Task: estimate the DD-r2SCAN result for a nearest-neighbor P_Si–V_Si pair in zinc blende Si₀.₅Ge₀.₅ (ordered alloy, total magnetic moment 2 μB for q = -1 and 1 μB for q = -2) (remark: the same atoms are lower as another defect; the spin is unsure).
Answer: double acceptor level (−/2−) above E_v 0.84 eV and double acceptor level (−/2−) below E_c 0.26 eV

Task: estimate the DFT (PBEsol) result for the band of the wag of SiH2 bonded to C and Ge (mixed with the rock of CH3 bonded to Si; Si-C stretch of CH3 bonded to Si; one mode per cell) at the reacting site after the step SiH3CH3(g) → SiH2CH3* + H* (at neighbouring atoms of two dimers in one row (bare Ge and bare Ge)) on pristine Si(001)(2×1) (2.4 nm² surface cell) (remark: the product may have lower forms).
Answer: vibrational frequency in the harmonic approximation 635 cm^-1

Task: estimate the DD-r2SCAN result for a Wᵢ center in m-hafnium oxide (total magnetization (μB): 0 for q = +6, 1 for q = +5) (remark: an unsure charge correction).
Answer: transition level (6+/5+) above E_v 1.29 eV and transition level (6+/5+) below E_c 5.29 eV

Q: What does HISS give for magnesium substituting for hafnium near the interface of amorphous HfO₂ on amorphous SiO₂ (depth 0.2 Å in a-SiO₂ from interface 2, CN(O) = 7, E_F at the a-HfO₂ VBM, chemical potentials from hcp Mg and hcp Hf) (remark: one site in one model; not converged with the cell's size; a hybrid's energy for a metal is a doubtful reference; not checked against measurements)?
A: The formation energy, charge state -2 is 10.11 eV.

Task: estimate the r2SCAN on HSE06 geometries result for Ni on Si's site in Si2N2O (space group Cmc21) (charge -1, spin 3/2, about C1 symmetry, nucleus: Ni with 1 O at 1.78 Å and 3 N at 1.87 to 1.88 Å, part of the defect and with the most spin) (remark: transition-metal guests' couplings missed their lab check; much of the isotropic part may be the PAW potential's error; the orbital term is left out, and may be large).
Answer: A_iso(⁶¹Ni) 52.7 MHz

Q: What does harmonic transition-state theory on RPBE//rev-vdW-DF2 give for the reaction Si3H8* → SiH3SiH2* + SiH3* on Si-terminated tetragonal MoSi2(112) precovered with 4.0 N(CH3)2 per nm² (1.24 nm² cell) (remark: only an estimate, as no saddle converged)?
A: The common logarithm of the reaction probability per surface collision from the gas phase at 300 °C, layer blocking not included is -30.4.

Task: estimate the r2SCAN meta-GGA result for an O atom (bonded to 1 Ga and 3 Zn at 1.88 to 2.11 Å) (the higher in coupling of 2 such) in non-crystalline Ga-Zn oxide of metal composition Ga:Zn = 1:1 (sample 4, generated by quenching, no defect introduced) (remark: such values missed their lab check; a learned potential made the glass).
Answer: NQCC C_Q for ¹⁷O 2.33 MHz and quadrupolar asymmetry 0.19

Q: What does r2SCAN+rVV10 give for the band of the Zn-O stretch of O bonded to Mo and Zn (mixed with the Zn-O stretch of O bonded to Mo and three Zn; one mode per cell) at the reacting site after the step MoO2Cl2 → MoO2Cl* + Cl* on bare wz-ZnO(10-10) (1.3 nm² surface cell) (remark: not checked against measurements; the product may have lower forms)?
A: The IR intensity per cell from the dynamic dipole normal to the surface is 21 km/mol.

Q: What does r2SCAN+rVV10//rev-vdW-DF2 give for SiH₂I₂(ads) → SiH₂I(ads) + I(ads) on Si-terminated Mo₃Si(110), PF₃-precovered at 3.7 nm⁻² (supercell area of 1.35 nm²) (remark: not checked against measurements; the layer rearranges into a higher form than its reference, and a lower one may exist)?
A: The Δ_rE for separately adsorbed species is -0.70 eV.

Q: What does HSE06 on r2SCAN+rVV10 geometries give for tetragonal (P42/nmc) ZrO2 with Ta on 6.25% of the cation sites and N on 3.12% of the anion sites (stress-free, one quasi-random Zr30Ta2O62N2 cell) (remark: not checked against measurements)?
A: The highest occupied level relative to that of the polar Pca2_1 phase, aligned at the anions is -0.13 eV and the E_CBM − E_CBM(polar Pca21 phase), aligned at the anions is 0.18 eV.

Task: estimate the HSE06 hybrid DFT result for extra O atom at an interstitial site near the amorphous HfO₂/amorphous In₂O₃ interface (at a depth of 0.3 Å in amorphous HfO₂ from interface 2, bonded to 1 Hf + 2 O for q = +2 and to 3 Hf for q = -2) (remark: one site in one model; its depth differs with its charge; this method missed its lab check).
Answer: A_iso(17O) of the atom with the highest spin population, q = -1 -67.9 MHz

Task: estimate the HISS result for an N dangling bond (backed by two Si) near the interface of Si3N4 on GaN(1-100) (1.5 Å into the a-Si₃N₄ from interface 1) (remark: one site in one model; the same calculation in HSE06 missed its lab check).
Answer: effective correlation energy U_eff at charge state 0 0.83 eV